With r²SCAN on r²SCAN+rVV10 geometries, we obtain for a surface Cu atom (bonded to H and 9 Cu, and to Si of the adsorbate; 0.1 Å above the adsorbate-free surface's top heavy atom) beside the adsorbed product of the step SiH3(NiPr2) → SiH3* + NiPr2* on clean Cu(111) surface (1.14 nm⁻² coverage) (remark: the product may have lower forms) a Bader charge of Cu (ground state) of 0.06 e and a Bader charge of Cu (with the core hole, counting its charge) of 0.57 e.
With rev-vdW-DF2, we obtain for the reaction Ir(C2H4)2(acac)* → Ir(C2H4)(acac)* + C2H4* on Ir(211) precovered with 2.2 B per nm² (1.82 nm² cell, acac: acetylacetonate) (remark: this method missed its lab check on clean surfaces' barriers; DFT didn't follow the whole path; the clean surface's value is doubtful) an energy of the transition state less that on the clean surface, both relative to the gas of 0.08 eV.
With HSE06, we obtain for a K-for-Al substitution (K(Al)) in wurtzite AlN (μ_tot(q = 0) = 0 μB, μ_tot(q = -1) = 1 μB) (remark: the spin is unsure; may be a broken-symmetry spin state) a mass-weighted displacement ΔQ between the charge states (0/-1) of 1.87 amu^½ Å and a largest displacement of an atom between the charge states (0/-1) of 0.20 Å.
Calculations on Y diffusion by exchange with a vacancy in Ti2CN in I41/amd (ordered compound, not a random alloy, X_Ti–V_Ti pair (X = migrating atom)) with r²SCAN (remark: this method missed its lab check) yield an activation energy of diffusion at a fixed vacancy concentration of 4.23 eV.
With r²SCAN+rVV10, we obtain for a single N atom on free-standing monolayer 1H-WS2 with two S vacancies, one per face, as close together as possible (where the atom lands) a distance from the sheet's mid-plane of 0.60 Å, a Bader charge of N of -1.38 e, a magnetic moment in the PAW sphere of N of 0.03 μB, a shortest distance from the guest N to the sheet's W of 1.94 Å, a largest displacement of an atom of the sheet of 0.26 Å and a net spin moment of 1 μB.
With LDA, we obtain for polar orthorhombic (Pca21) HfO2 with Ti on 6.25% of the cation sites ((001) film at +1% biaxial strain, one quasi-random Hf30Ti2O64 cell, uniform polarization reversal with the polar and spacer layers swapping roles) (remark: the same calculation in r2SCAN+rVV10 missed its lab check; real films switch at far lower fields) an intrinsic coercive field from the path's steepest slope (forward) of 36.4 MV/cm and an intrinsic coercive field from the path's steepest slope (backward) of 33.2 MV/cm.
With HSE06, we obtain for an Al atom (bonded to 3 N at 1.81 to 1.82 Å; 2.4 Å from the defect's centre; 0.8 Å into the Al0.25Ga0.75N from the interface at the N face (000-1) of GaN) at an N vacancy (charge +3; 1.6 Å into the Al0.25Ga0.75N from the interface at the N face (000-1) of GaN) in a stack of pseudomorphic Al0.25Ga0.75N/GaN(0001) (remark: one small model of the interface; the alloy is an ordered stand-in) an intrinsic-atomic-orbital (IAO) charge of Al (ground state) of 1.12 e.
Calculations on a vanadium-for-Si substitution complexed with a Sc-for-Si substitution in 4H-SiC in P63mc (4H polytype, charge -1, spin 1/2, on the quasi-cubic site of Si and the quasi-cubic site of Si, about C1 symmetry, nucleus: Sc with 4 C at 2.10 to 2.14 Å, part of the defect, 3.09 Å from the atom with the most spin) with PBEsol on HSE06 geometries (remark: not checked against measurements) yield a quadrupole coupling eQVzz/h of ⁴⁵Sc of -7.19 MHz.
Calculations on P on Si's site next to P on Si's site in Si2N2O in Cmc21 (charge -1, spin 1/2, about C1 symmetry, nucleus: P with 3 N at 1.53 to 1.69 Å and 1 O at 1.59 Å, part of the defect, 4.84 Å from the atom with the most spin) with r²SCAN on HSE06 geometries (remark: this charge is never the stable one; the isotropic part lacks core polarization) yield an isotropic ³¹P hyperfine coupling a of -0.39 MHz and an axial ³¹P hyperfine coupling b (A∥ = a + 2b) of 0.24 MHz.
With HISS, we obtain for a F interstitial defect complexed with a substitutional C atom (F(i)–C(Si)) in Si-I (total spin moment of 1 μB in the 0 charge state and 0 μB in the -1 charge state, with a metastable structure in the -1 charge state) (remark: one charge is never the lowest (negative U); one charge would lose its carrier to a band; such values missed their lab check) a vertical photoionization energy (electron release from charge -1) of 0.15 eV and a vertical emission energy if radiative (hole capture at charge -1) of 1.27 eV.
Calculations on a Zr-for-La substitution complexed with a F-for-O substitution (Zr(La)–F(O)) in hexagonal La2O3 in P-3m1 (lowest-energy structure taken separately for each charge) with HSE06 (remark: not checked against measurements) yield a relaxation volume (charge +1, Fermi level at the valence band top) of -1.1 Å³ and a relaxation volume (charge +1, Fermi level at the conduction band bottom) of -0.2 Å³.
With r²SCAN+rVV10//rev-vdW-DF2, we obtain for an adlayer of Me-amd on Al/Cu-terminated η2-CuAl(001) (axes b < c < a) (1.48 nm² cell, Me-amd: N,N'-dimethylacetamidinate) (remark: not checked against measurements; the surface itself rearranges; at best metastable in rev-vdW-DF2; a forced packing, past saturation; may be far too high, as forms that rebuild the surface were set aside) a mean formation energy per adsorbate (4.7 per nm², against CH4(g), NH3(g) and H2(g)) of 4.51 eV.
Calculations on rutile TiO2 with 4 Ti replaced by V, plus 1 Ti vacancy, per 16 formula units (most stable of the configurations considered, sp. gr. C2, a ≤ b (ideal rutile axes), single domain at 0 K, cell fixed at its stress-free shape and volume) with PBEsol (remark: the same calculation in r2SCAN+rVV10 missed its lab check; a very soft mode makes the permittivity uncertain along one axis; functionals disagree on how polar it is; the cell is polar, so this may be a frozen ferroelectric's response; undoped rutile TiO2 comes out much too soft) yield a lowest principal static permittivity of 171, a middle principal static permittivity of 204 and a highest principal static permittivity of 418.
Calculations on an O atom (bonded to 2 In and 2 Zn; 3.23 Å from the defect) at an O vacancy holding one H (charge -1; as H on metal; the missing O was bonded to 2 In, 1 Ga and 1 Zn; nearest metals Ga at 1.6 Å, In at 2.1 Å, In at 2.2 Å, Zn at 2.9 Å and Zn at 3.0 Å) in amorphous In-Ga-Zn-O (In:Ga:Zn = 3:2:1) with LAK on r²SCAN geometries (remark: such values missed their lab check; a learned potential made the glass; it may ionize in a larger cell; metals trap two of the electrons, and in HSE06 such forms are almost never as stable as charge +1) yield a quadrupole coupling C_Q of ¹⁷O of 2.55 MHz.
With r²SCAN+rVV10, we obtain for the reaction SiH3* → SiH2* + H* (decomposition of an adsorbed fragment; the group's H moves to a surface C atom that is bonded to its site) at the two atoms of one dimer (C-SiH3 and bare C) on otherwise H-terminated diamond(001)-(2×1) surface (surface supercell of 1.01 nm²) a length of the new H-C bond in the product of 1.10 Å.
With PBEsol ΔSCF on r²SCAN+rVV10 geometries, we obtain for a C atom (in C8H13Pt; bonded to 3 H and Pt; C-Pt 2.01 Å) of reacted Pt(MeCp)Me3 (split into C8H13Pt (on Ge and Si) and CH3 (on Si)) on p(2×2) asymmetric-dimer phase of clean Si0.5Ge0.5(100) (0.82 nm⁻² coverage) (remark: not checked against measurements; one random arrangement of the alloy; other products may be lower; less sure, as electrons probably drifted into a level that the hole pulls down) a core-level C 1s binding-energy shift (relative to C bonded to 3 H and Pt in gaseous Pt(MeCp)Me3) of -0.04 eV.